Computed values

compound & space group & system & theory & remark & result \\
\hline
Mn3Os2Si & Immm & (110) surface & r2SCAN meta-GGA & - & surface energy 2.22 J/m2 \\
Ni13Pd4Zn2In5N4 & P4/mmm & - & r2SCAN meta-GGA & - & magnetic moment 0.00 μB/atom \\
trigonal CaLaBiO2F4 & P3m1 & - & PBE0 & - & calculated least direct gap 6.23 eV; density 6.07 g/cm³; energy above competing phases 34 meV/atom \\
monoclinic CaFe16Ge7O32 & Cm & - & r2SCAN+U & the magnetic order is undecided & largest atomic moment 3.86 μB; magnetisation 0.00 T; size of the spin polarisation at Fermi level 0.00 %; lead of parallel spins over the best other order -12 meV per magnetic atom \\